Computed values

Within r2SCAN with independent particles and HSE06's gap, where absorption reaches 1 per μm, chalcopyrite MgGeP2 (remark: 0.65 eV above the gap) is found to have an absorption onset (α = 1 μm⁻¹) of 2.76 eV.